First-principles data

With SevenNet-0 (machine-learned potential), we obtain for Sn2NbTiO6 [I4mm] (remark: doubtful: it relaxed to a cell whose proportions differ from the given one's by over 8%) a volume of 14.4 Å^3/atom. Calculations on trigonal SnSi5C3Ge3 [P3m1] with revPBE yield a D(E) averaged from about 0.4 eV below to about 0.4 eV above EF of 0.277 states/eV per atom. Calculations on rhombohedral ScSbO3 [R-3] with DFT (r2SCAN) yield a directionally averaged hole effective mass (harmonic mean) of 2.189 mₑ. With rev-vdW-DF2, we obtain for GeBi3SbTe7 [P3m1] (at 4 GPa) (remark: doubtful: the gap is so narrow that the bands may be inverted) an electron effective mass of 0.05 mₑ. Calculations on TlSbGe2N4 [I-4] (on the lattice of TlYGe2N4) with vdW-DF2 yield a D(E) averaged from about 0.2 eV below to about 0.2 eV above EF of 0.498 states/eV per atom. Calculations on trigonal Mg2AsCl [P3m1] with r2SCAN+D3(BJ) yield a polycrystalline shear modulus in the Voigt-Reuss-Hill approximation of 12.67 GPa, a VRH Young's modulus of 35.05 GPa, an elastic tensor component C11 of 88.28 GPa, an elastic tensor component C12 of 39.96 GPa and an elastic tensor component C13 of 24.03 GPa. With DFT (PBEsol), we obtain for trigonal ordered GaP0.5As0.5 [P3m1] (+3% biaxial strain parallel to (0001)) a volume of 22.4 Å^3/atom. With MACE-MPA-0+D3(BJ) (machine-learned potential), we obtain for orthorhombic ordered MoSe1.5Te0.5 [Pmm2] (-2.25% biaxial strain parallel to (010)) an E(ε) − E(0) of 12.46 meV atom⁻¹ and a mean in-plane stress (negative in compression) of -4.306 GPa. With DFT (PBEsol), we obtain for La2FeAlO6 [R-3] (+1.2% uniaxial strain along [1-100]) (remark: doubtful: the cells may be in different spin or electronic states, so their differences needn't come from the stated change) a max. atomic spin moment ms of 3.957 μB, an E(ε) − E(0) of -0.184 meV atom⁻¹ and a stress along the uniaxial loading direction (positive for tension) of 2.737 GPa. Calculations on orthorhombic Al5Ta3 [Pmmm] (+2% biaxial strain parallel to (001)) with DFT (PBE) yield a D(E) averaged from about 0.2 eV below to about 0.2 eV above EF of 0.554 states/eV per atom, an E(ε) − E(0) of 8.184 meV atom⁻¹ and a mean in-plane stress (negative in compression) of 3.681 GPa. Calculations on L12 MnNi3 with DFT (r2SCAN) yield an incompressibility of 189 GPa. With LAK, we obtain for trigonal PtPdAsI [P3m1] (remark: doubtful) a mean Fermi speed of 3.262 10⁵ m/s.